Ag2LiAsTeSe3 [P1, triclinic]; HISS+SOC; calculated band gap: 1.6 eV
Ti6Al2C [P4/mmm]; PBEsol; calculated band gap: 0.0 eV
NaPtPS4 [I4/mcm, tetragonal]; DD-RSH-CAM; calculated band gap: 3.4 eV
MnP-type VS; rev-vdW-DF2; calculated band gap: 0.0 eV
Ga3BP4 [Amm2, orthorhombic]; M08-SO; calculated band gap: 3.4 eV
BaCo2F6 [P-31m, trigonal]; AM05+U; calculated band gap: 3.5 eV
CdHgS2 [C2], -1.2% biaxial strain in the (010) plane; HSE12; calculated band gap: 2.0 eV
Mg3Zn3GeO8 [C2/m]; HSE06; calculated band gap: 4.0 eV
SnSi4 [C2/m, monoclinic]; HSE06; calculated band gap: 0.7 eV
Pb2ZnSnTe4 [R-3m, rhombohedral], cell parameters taken from Pb2CdSnTe4; HSE06 (remark: doubtful); calculated band gap: 0.2 eV
Sc2Si [I4/mcm, tetragonal]; r²SCAN; calculated band gap: 0.0 eV
SrTeO4 [R-3m, rhombohedral]; GW (G₀W₀@HSE06); calculated band gap: 1.8 eV
ScNbP2 [R-3m, rhombohedral], cell parameters taken from ScZrP2; r²SCAN; calculated band gap: 0.0 eV
Mg2Sc2S2Se3 [P-3m1, trigonal], cell parameters taken from Mg2Ga2S2Se3; rVV10; calculated band gap: 1.0 eV
half-Heusler TiPdGe; LDA; calculated band gap: 0.7 eV
Ca2TeF2 [I4/mmm, tetragonal], cell parameters taken from Sr2TeF2; HSE06; calculated band gap: 2.2 eV